Calculated properties

Q: What does r²SCAN+rVV10 give for NiCs2Se16 in P4212?
A: The calculated density is 4.54 g/cm^3, the decomposition energy (negative if stable) is 40 meV per atom and the atomisation energy per atom is 2.91 eV per atom.

Q: What does r²SCAN+U give for W2V2BiTbO12 in Pc?
A: The calculated density is 7.93 g/cm^3 and the decomposition energy (negative if stable) is -1 meV per atom.

Task: estimate the r2SCAN result for HoNi2Si2 in I4/mmm.
Answer: calculated density 7.70 g/cm^3, decomposition energy (negative if stable) -57 meV per atom and density of states at the Fermi energy 0.60 per eV per atom

As measured, AlAsO4 (alarsite, P3121) has a density of 3.32 g/cm³.
Q: What does r2SCAN give for AlAsO4 (aluminum arsenate) in Cmmm?
A: The calculated density is 5.13 g/cm^3, the decomposition energy (negative if stable) is 11 meV per atom and the atomisation energy per atom is 5.14 eV per atom.

Q: What does PBEsol give for Pd4Ag3Cd in I4/mmm?
A: The calculated density is 11.35 g/cm^3, the decomposition energy (negative if stable) is 18 meV per atom and the density of states at the Fermi energy is 0.42 per eV per atom.

Q: What does r2SCAN give for SiTe (silicon monotelluride) in R3m?
A: The calculated density is 5.11 g/cm^3, the decomposition energy (negative if stable) is 368 meV per atom, the atomisation energy per atom is 3.21 eV per atom and the density of states at the Fermi energy is 0.02 per eV per atom.

Q: What does r²SCAN+U give for CrTi2V2O8 in P1?
A: The calculated density is 4.67 g/cm^3 and the decomposition energy (negative if stable) is 27 meV per atom.

Q: What does r²SCAN+D4 give for Zr4P3Te2 in P-3m1?
A: The calculated density is 5.91 g/cm^3, the decomposition energy (negative if stable) is 20 meV per atom and the density of states at the Fermi energy is 0.41 per eV per atom.

Q: What does r2SCAN give for Yb2HfO4 in Pbam?
A: The calculated density is 10.66 g/cm^3, the decomposition energy (negative if stable) is 6 meV per atom and the atomisation energy per atom is 6.59 eV per atom.

Q: What does r2SCAN give for MoIn2O6 in P321?
A: The calculated density is 6.37 g/cm^3, the decomposition energy (negative if stable) is 51 meV per atom and the atomisation energy per atom is 4.95 eV per atom.

Task: estimate the r2SCAN result for Cd13Na in Fm-3c.
Answer: calculated density 7.51 g/cm^3, decomposition energy (negative if stable) 6 meV per atom, atomisation energy per atom 1.11 eV per atom and density of states at the Fermi energy 0.13 per eV per atom

Experiment gives LiNbO3 (R3c) a density of 4700 kg/m³ (single crystal, trigonal 3m).
Q: What does HSE06 give for LiNbO3 (lithium niobate) in P21212?
A: The calculated density is 4.56 g/cm^3.

Task: estimate the r²SCAN+U result for LiTlFe4O8 in F-43m.
Answer: calculated density 5.83 g/cm^3 and decomposition energy (negative if stable) 56 meV per atom

Task: estimate the r2SCAN result for Bi8SnGa4Zn6Rb4Sb4 in I-42m.
Answer: calculated density 6.66 g/cm^3, decomposition energy (negative if stable) 20 meV per atom and atomisation energy per atom 2.25 eV per atom

Task: estimate the r²SCAN+D4 result for Y4HfN3Cl4 in R-3m.
Answer: calculated density 5.31 g/cm^3 and density of states at the Fermi energy 0.194 per eV per atom

Task: estimate the r²SCAN+D4 result for GaAlTeSe in P63mc.
Answer: calculated density 4.53 g/cm^3 and decomposition energy (negative if stable) 43 meV per atom

Task: estimate the PBEsol result for KMgPO4 (potassium magnesium phosphate) in P63.
Answer: calculated density 2.52 g/cm^3

Q: What does r2SCAN give for Sc4P3 in R-3m?
A: The calculated density is 3.19 g/cm^3, the decomposition energy (negative if stable) is 72 meV per atom, the atomisation energy per atom is 5.18 eV per atom and the density of states at the Fermi energy is 0.31 per eV per atom.

In experiments on P3N5 (phase not stated), the density is 2.77 g/cm³ (crystal or theoretical maximum density).
Q: What does r2SCAN give for alpha-triphosphorus pentanitride in C2/c?
A: The calculated density is 2.74 g/cm^3, the decomposition energy (negative if stable) is -158 meV per atom and the atomisation energy per atom is 4.68 eV per atom.

Q: What does r2SCAN give for NbTaHg2O6 in Ima2?
A: The calculated density is 8.42 g/cm^3, the decomposition energy (negative if stable) is 1 meV per atom and the atomisation energy per atom is 5.45 eV per atom.

Task: estimate the r2SCAN result for MnCsH3 in P63/mmc.
Answer: calculated density 3.49 g/cm^3, decomposition energy (negative if stable) 11 meV per atom and atomisation energy per atom 2.37 eV per atom

Q: What does r²SCAN+rVV10 give for Sn3AgPd2Mg3Li in P3m1?
A: The calculated density is 6.43 g/cm^3, the decomposition energy (negative if stable) is -13 meV per atom, the atomisation energy per atom is 3.41 eV per atom and the density of states at the Fermi energy is 0.32 per eV per atom.

Q: What does r2SCAN give for SrLa3Mn4Sn4 in P4/nmm?
A: The calculated density is 6.18 g/cm^3, the decomposition energy (negative if stable) is 17 meV per atom, the atomisation energy per atom is 3.87 eV per atom and the density of states at the Fermi energy is 0.11 per eV per atom.

Task: estimate the r²SCAN+rVV10 result for AcSb2 in C2/m.
Answer: calculated density 8.00 g/cm^3, atomisation energy per atom 4.14 eV per atom and density of states at the Fermi energy 0.393 per eV per atom

Task: estimate the r2SCAN result for ThLaBaTe3 in P3m1.
Answer: calculated density 6.88 g/cm^3, decomposition energy (negative if stable) 58 meV per atom, atomisation energy per atom 4.80 eV per atom and density of states at the Fermi energy 0.68 per eV per atom

Q: What does r²SCAN+rVV10 give for NaGa(BO3)F in P-6?
A: The calculated density is 3.53 g/cm^3, the decomposition energy (negative if stable) is 62 meV per atom and the atomisation energy per atom is 5.33 eV per atom.

Q: What does r²SCAN+rVV10 give for Al2Ga2Au3CuTe8 in P-4?
A: The calculated density is 6.71 g/cm^3 and the atomisation energy per atom is 3.36 eV per atom.

Q: What does r2SCAN give for Cu7Ag in Pmmm?
A: The calculated density is 9.39 g/cm^3, the decomposition energy (negative if stable) is 50 meV per atom, the atomisation energy per atom is 3.72 eV per atom and the density of states at the Fermi energy is 0.27 per eV per atom.

Task: estimate the LDA result for PtLaO in Cmcm.
Answer: calculated density 10.40 g/cm^3, decomposition energy (negative if stable) 305 meV per atom and density of states at the Fermi energy 0.13 per eV per atom

Q: What does r2SCAN give for ZnMg5Sb2As2 in P3m1?
A: The calculated density is 4.22 g/cm^3, the decomposition energy (negative if stable) is 40 meV per atom and the atomisation energy per atom is 2.62 eV per atom.

Q: What does r²SCAN+U give for Li4Ge9O20 in I41/a?
A: The calculated density is 4.51 g/cm^3.

Task: estimate the r2SCAN result for WBa3N4 in I-43m.
Answer: calculated density 6.84 g/cm^3, decomposition energy (negative if stable) 227 meV per atom and atomisation energy per atom 5.07 eV per atom